[r²SCAN+rVV10] bare Ru(0001), reaction RuO4 → RuO3* + O* at a full inhibitor layer of isopropanol (bound by iPrOH → C3H7O* + ½ H2; 3.8 per nm²), less one molecule per cell,, 1.57 nm² cell (remark: not checked against measurements): ΔE_rxn (separated reactants → adsorbed products) = -5.58 eV
[r²SCAN+rVV10//rev-vdW-DF2] the reaction (EtCp)* → cyclo[C(CHCH3)CHCHCHCH]* + H* on Co(0001) (remark: not checked against measurements): ΔE of reaction with adsorbates at infinite separation = -0.10 eV
[rev-vdW-DF2//r²SCAN+rVV10] amorphous SiO2 film surface with an areal OH density of 4.1/nm², reaction [C4H12NSi]* + Mo(CO)6 → [C4H12NSi]Mo(CO)5* + CO at a full inhibitor layer of bis(dimethylamino)dimethylsilane (bound by SiMe2(NMe2)2 + H* → SiC4H12N* + C2H7N; 2.1 per nm²), less one molecule per cell,, 1.45 nm² cell (remark: not checked against measurements; one patch of a glass that a learned potential made; the reference layer relaxed to a lower form; the slab has a lower form): ΔE_rxn (separated reactants → adsorbed products) = 0.46 eV, reaction energy between isolated reactants and isolated products = 0.64 eV
[RPBE//rev-vdW-DF2] the reaction HCOOH* + O* → HCOO* + OH* on W(110) (remark: not checked against measurements): ΔE of reaction with adsorbates at infinite separation = 0.29 eV
[optB88-vdW//r²SCAN+rVV10] amorphous Si3N4 with 4.3 NH2 and 4.3 NH per nm², reaction N-H* + Ru(tmm)(CO)3 → N-Ru(CO)3(tmm·H)* (Ru(tmm)(CO)3 = tricarbonyl(trimethylenemethane)ruthenium) at a full inhibitor layer of CF3COOH (bound by CF3COOH + NH2* → C2O2F3* + NH3; 3.4 per nm²), 1.16 nm² cell (remark: not checked against measurements; its edge-sharing tetrahedra may be unusually reactive; one patch of a glass that a learned potential made; the slab has a lower form): ΔE_rxn (separated reactants → adsorbed products) = 0.47 eV
[optB88-vdW//rev-vdW-DF2] the reaction MoO(acac)2(OH)* → MoO2(acac)2* + H* on Mo(321), acac: acetylacetonate (remark: this method puts whole depositions too far uphill): ΔE of reaction with adsorbates at infinite separation = 0.09 eV
[optB88-vdW//rev-vdW-DF2] the reaction Si(CH3)(CHCH2)* → SiCH3* + CH2CH* on Cu(111) (remark: not checked against measurements): ΔE of reaction with adsorbates at infinite separation = 0.70 eV
[optB88-vdW//rev-vdW-DF2] the reaction SiCl3I* → SiCl3* + I* on Si-terminated CoSi2(111) (remark: not checked against measurements): ΔE of reaction with adsorbates at infinite separation = -1.23 eV
[optB88-vdW//rev-vdW-DF2] CCHCCHCO* dissociation into CHCCHC* and CO* on Rh(111) (remark: not checked against measurements): ΔE of reaction with adsorbates at infinite separation = -0.54 eV
[RPBE//r²SCAN+rVV10] mono-H-terminated Si(111), one H per top-layer Si, etch step (*Si)GeBr3 → *SiBr + GeBr2(g) (GeBr2 leaving), 1.15 nm² cell (remark: r2SCAN+rVV10 missed its lab check on desorption): ΔE_rxn including desorption of the products = -0.20 eV, desorption energy of the gaseous reaction product = -0.12 eV
[optB88-vdW//rev-vdW-DF2] the reaction C2H2* → CHC* + H* on Si/Ti-terminated Ti5Si3(0001) (remark: not checked against measurements; the program warned about an electronic state): ΔE of reaction with adsorbates at infinite separation = -0.62 eV
[rev-vdW-DF2] reaction Ir(EtCp)(cod)* → Ir(EtCp)* + cod* on Ir(211), cod: 1,5-cyclooctadiene (remark: this method puts whole depositions too far uphill): ΔE of reaction with adsorbates at infinite separation = -1.56 eV
[r²SCAN+rVV10] amorphous HfO2 with 6.7 OH per nm², reaction OH* + aniline → NHPh* + H2O, 1.19 nm² cell (remark: not checked against measurements; one patch of a glass that a learned potential made): ΔE_rxn (separated reactants → adsorbed products) = -0.35 eV, reaction energy between isolated reactants and isolated products = 0.28 eV, reaction energy for desorption of the gaseous product = 0.63 eV
[optB88-vdW//rev-vdW-DF2] N2* decomposition into 2 N* over N-covered, Si-terminated tetragonal MoSi2(112) (9.7 N/nm² before reaction), 1.24 nm² cell (remark: not checked against measurements; the surface itself rearranges; the layer rearranges into a lower form than its reference; the layer has a lower arrangement that the search missed; may include a further rebuilding of the surface): ΔE of reaction with adsorbates at infinite separation = -0.98 eV
[r²SCAN on r²SCAN+rVV10 geometries] Si40C44H60 model of a-SiC:H at 42 at% H, reaction Si-Si + NH3 → Si-NH2 + H-Si of one molecule with one Si-Si bond, at one 2.47 Å bond picked for a low transition state, with the attacked Si bonded to 3 C and 1 Si, and the leaving Si to 3 C and 1 Si at angles of 101°, 110° and 119° to the bond (remark: the same calculation in r2SCAN+rVV10 missed its lab check on reaction energies; the glass is a bond-switching model): product-state energy with the free molecule plus empty glass as the zero of energy (negative = more stable) = 0.36 eV
[HSE06-D3(BJ)//r²SCAN+rVV10] clean amorphous Al2O3, reaction [C4H12NSi]* + Hf(NMe2)4 → NMe2* + [C4H12NSi]Hf(NMe2)3* (Hf(NMe2)4 = tetrakis(dimethylamido)hafnium) at a full inhibitor layer of (dimethylamino)trimethylsilane (bound by SiMe3(NMe2) → SiC4H12N* + CH3*; 0.9 per nm²), 1.11 nm² cell (remark: not checked against measurements; one patch of a glass that a learned potential made): ΔE_rxn (separated reactants → adsorbed products) = -0.99 eV